Computed values

## VPtSe4 (C2/m)
PBEsol+SOC results
mean density of states in a window of roughly ±0.2 eV centred on E$_F$: 0.431 states/eV per atom
largest local magnetic moment (spin contribution): 1.325 Bohr magnetons
largest orbital moment magnitude on any atom: 0.035 Bohr magnetons

## Mg$_3$Au$_4$Mn (I4/mmm), +1.5% isotropic strain within the (001) plane
r2SCAN results
mean density of states in a window of roughly ±0.2 eV centred on E$_F$: 0.305 states/eV per atom
spin polarization near the Fermi level: -10.51 %
largest local magnetic moment (spin contribution): 4.199 Bohr magnetons
E$_{strained}$ − E$_{unstrained}$: 1.211 meV per atom
average in-plane normal stress (+ tensile, − compressive): 0.797 GPa

## Hg$_2$Au$_5$Mg (I4/mmm)
vdW-DF3-opt2 results
mean density of states in a window of roughly ±0.2 eV centred on E$_F$: 0.314 states/eV per atom

## Pb$_2$Au$_2$Mg$_2$Sr (R-3m), with the lattice vectors of SrMg$_2$Au$_2$Sn$_2$
PBEsol results
mean density of states in a window of roughly ±0.2 eV centred on E$_F$: 0.309 states/eV per atom

## Ni$_4$PdPtRu$_2$ (Pmm2)
rMS-RPBEl results
mean density of states in a window of roughly ±0.2 eV centred on E$_F$: 1.610 states/eV per atom

## Al$_5$Zn$_2$Ti (C2/m), +2% isotropic strain within the (010) plane
PBEsol results
mean density of states in a window of roughly ±0.2 eV centred on E$_F$: 0.350 states/eV per atom
E$_{strained}$ − E$_{unstrained}$: 7.011 meV per atom
average in-plane normal stress (+ tensile, − compressive): 3.373 GPa

## SnCr$_2$Nb$_6$ (Imm2), +1.5% isotropic strain within the (001) plane
LDA results
mean density of states in a window of roughly ±0.2 eV centred on E$_F$: 1.070 states/eV per atom

## CaNbS3 (Pm-3m), on the lattice of SrNbS3
r2SCAN+SOC results
mean density of states in a window of roughly ±0.2 eV centred on E$_F$: 0.282 states/eV per atom